Simulation summary

Crystal; Space group; Case; Functional; Remark; Result
Mo2Ga2C; P63/mmc; +1.6% uniaxial strain along [0001]; GGA-PBEsol; -; "density of electronic states g(E) within roughly 0.2 eV on either side of the Fermi level 0.392 states/eV per atom; total energy per atom referenced to zero strain 3.360 meV/atom; uniaxial stress (+ tensile, − compressive) 4.082 GPa"
La4Y2Si3Se3; C2/m, #12; -; PET-OMat-S (machine-learned potential); -; B0 59 GPa
Si2CN4; Aea2, #41; +1% [010] uniaxial strain, lateral dimensions fixed; HSE; -; me* 0.93 m_0
Ta11Cr; Cmmm, #65; under 8 GPa; r²SCAN; -; "longest Cr–X distance (X = first-shell neighbor) 2.763 Å; volume strain εV -3.578 %"
TaMoNiAl; F-43m, #216; -; GGA-PBEsol; without LO-TO splitting; highest-frequency Γ mode without LO–TO splitting 300 1/cm
TaNbI6Br2; C2; +1.5% uniaxial strain along [010]; r2SCAN+D3(BJ); doubtful; hole effective mass mh* harmonically averaged over directions 0.862 m_0
HgInSbSe; R3m, #160; -; SevenNet-l3i5 (machine-learned potential); -; B0 39 GPa
ScSn2TaO6; Fm-3m; -; LDA; -; cell volume per atom 12.8 A^3/atom
C8H8BrNO2; P21; at 2 GPa; rVV10; without LO-TO splitting; highest-frequency Γ mode without LO–TO splitting 3498 1/cm
AgTaO3; Pm-3m; on the lattice of KTaO3; r²SCAN; -; me* 0.36 m_0
HfRhP; Pnma, #62; -; HSEsol; -; cell volume per atom 14.5 A^3/atom
Ag2ZnSiS2Te2; Pm, #6; -; HSE; -; energy difference ΔE with respect to the Fmm2 ordered configuration 2.986 meV/atom